Computed values

At the r2SCAN+rVV10 level, TaI4 (space group P-1, #2) shows a minimum Ta–I interatomic distance of 2.67 Å.
At the r2SCAN level, NbPt9In2 (space group P4/mmm, #123) shows a minimum Nb–Pt interatomic distance of 2.76 Å, a d_NN(Pt–Pt) of 2.76 Å and a minimum Pt–In interatomic distance of 2.81 Å.
According to r2SCAN, Pd8AlSn2 (space group Immm, #71) has a minimum Pd–Sn interatomic distance of 2.65 Å and a minimum Pd–Al interatomic distance of 2.67 Å.
At the r2SCAN level, HfCoAs2 (space group P4/nmm) shows a minimum Co–As interatomic distance of 2.34 Å, a d_NN(As–As) of 2.72 Å and a minimum Hf–As interatomic distance of 2.85 Å.
At the r2SCAN+rVV10 level, Tl2HgCl4 (space group Pbam) shows a minimum Hg–Cl interatomic distance of 2.53 Å and a minimum Tl–Cl interatomic distance of 3.16 Å.
According to r2SCAN, Cu2PtO4 (space group C2/m, #12) has a minimum Cu–O interatomic distance of 1.86 Å and a minimum Pt–O interatomic distance of 2.01 Å.
At the r2SCAN level, SrAu2ZnGa2 (space group P-3m1) shows a minimum Au–Ga interatomic distance of 2.55 Å, a minimum Au–Zn interatomic distance of 2.86 Å and a minimum Sr–Ga interatomic distance of 3.36 Å.
According to r2SCAN+U+rVV10, CsPbVI6 (space group P1, #1) has a minimum V–I interatomic distance of 2.75 Å, a minimum Pb–I interatomic distance of 3.15 Å and a minimum Cs–I interatomic distance of 3.66 Å.
At the r2SCAN+U level, BaCo2Sn2O7 (space group C2/m, #12) shows a minimum Sn–O interatomic distance of 2.02 Å, a minimum Co–O interatomic distance of 2.09 Å and a minimum Ba–O interatomic distance of 2.94 Å.
According to r2SCAN, PdTi6S12 (space group C2/m) has a minimum Ti–S interatomic distance of 2.39 Å and a minimum Pd–S interatomic distance of 2.50 Å.
According to r2SCAN+rVV10, RbAg3TiSe4 (space group P-43m) has a minimum Ti–Se interatomic distance of 2.41 Å, a minimum Ag–Se interatomic distance of 2.68 Å and a minimum Rb–Se interatomic distance of 3.16 Å.
At the r2SCAN level, La3Pt2 (space group R-3, #148) shows a minimum La–Pt interatomic distance of 2.99 Å.